Relaxed structures from a DFT study of these cases:
- bulk tetragonal (P4mm) KNbO3; stress-free
- bulk CsCl-type CoAl; stress-free
- a shorted capacitor of tetragonal (P4mm) KNbO3 (001) between Co-ended CoAl(001) electrodes; 16 cation planes thick, ending in NbO2 below and KO above, CsCl-type CoAl strained to fit the film, abrupt single-domain model

They can include metastable forms, forms that only their symmetry keeps from distorting, and reference structures, such as a clean host or a free molecule. Many lattices were held, and may come from another functional. Learned potentials proposed many of the starting structures, and made any amorphous part.

A periodic stack of film and electrode (6 Al, 8 Co, 8 K, 8 Nb and 24 O atoms), relaxed in r2SCAN+rVV10 with its third lattice vector free:
54
Lattice="3.9696 0 0 0 3.9696 0 0 1.9848 42.4718" pbc="T T T"
K 0 3.97 0.031
O 0 1.985 1.954
O 1.985 3.97 1.953
Nb 1.985 1.985 2.078
O 1.985 1.985 3.962
K 0 3.97 4.041
O 0 1.985 5.988
O 1.985 3.97 5.988
Nb 1.985 1.985 6.114
O 1.985 1.985 7.998
K 0 3.97 8.074
O 0 1.985 10.024
O 1.985 3.97 10.023
Nb 1.985 1.985 10.15
O 1.985 1.985 12.033
K 0 3.97 12.109
O 0 1.985 14.06
O 1.985 3.97 14.059
Nb 1.985 1.985 14.187
O 1.985 1.985 16.07
K 0 3.97 16.146
O 0 1.985 18.097
O 1.985 3.97 18.097
Nb 1.985 1.985 18.224
O 1.985 1.985 20.108
K 0 3.97 20.183
O 0 1.985 22.135
O 1.985 3.97 22.136
Nb 1.985 1.985 22.262
O 1.985 1.985 24.146
K 0 3.97 24.2
O 0 1.985 26.167
O 1.985 3.97 26.167
Nb 1.985 1.985 26.304
K 0 3.97 27.991
O 1.985 1.985 28.198
Co 1.985 1.985 30.133
Co 0 3.97 30.377
Al 0 1.985 31.554
Al 1.985 3.97 31.554
Co 1.985 1.985 33.001
Co 0 3.97 33.011
Al 0 1.985 34.408
Al 1.985 3.97 34.406
Co 1.985 1.985 35.811
Co 0 3.97 35.811
Al 1.985 3.97 37.245
Al 0 1.985 37.259
Co 1.985 1.985 38.555
Co 0 3.97 38.555
O 1.985 1.985 40.446
O 0 3.97 40.446
Nb 1.985 3.97 40.498
O 1.985 3.97 42.402

A periodic stack of film and electrode (6 Al, 8 Co, 8 K, 8 Nb and 24 O atoms), relaxed in r2SCAN+rVV10 with its third lattice vector free:
54
Lattice="3.9696 0 0 0 3.9696 0 0 1.9848 42.4842" pbc="T T T"
K 0 3.97 0.16
Nb 1.985 1.985 1.849
O 0 1.985 1.989
O 1.985 3.97 1.989
O 1.985 1.985 4.009
K 0 3.97 3.951
Nb 1.985 1.985 5.891
O 0 1.985 6.018
O 1.985 3.97 6.018
O 1.985 1.985 8.046
K 0 3.97 7.97
Nb 1.985 1.985 9.928
O 0 1.985 10.056
O 1.985 3.97 10.055
K 0 3.97 12.008
O 1.985 1.985 12.084
Nb 1.985 1.985 13.967
O 0 1.985 14.095
O 1.985 3.97 14.095
K 0 3.97 16.048
O 1.985 1.985 16.123
Nb 1.985 1.985 18.006
O 0 1.985 18.133
O 1.985 3.97 18.134
K 0 3.97 20.085
O 1.985 1.985 20.162
Nb 1.985 1.985 22.045
O 0 1.985 22.172
O 1.985 3.97 22.171
K 0 3.97 24.121
O 1.985 1.985 24.201
Nb 1.985 1.985 26.085
O 0 1.985 26.21
O 1.985 3.97 26.211
K 0 3.97 28.134
O 1.985 1.985 28.237
Nb 1.985 1.985 30.141
O 0 1.985 30.197
O 1.985 3.97 30.197
Co 0 1.985 32.089
Co 1.985 3.97 32.089
Al 1.985 1.985 33.4
Al 0 3.97 33.387
Co 0 1.985 34.835
Co 1.985 3.97 34.835
Al 1.985 1.985 36.239
Al 0 3.97 36.237
Co 0 1.985 37.633
Co 1.985 3.97 37.643
Al 1.985 1.985 39.089
Al 0 3.97 39.089
Co 0 1.985 40.264
Co 1.985 3.97 40.506
O 1.985 3.97 42.443
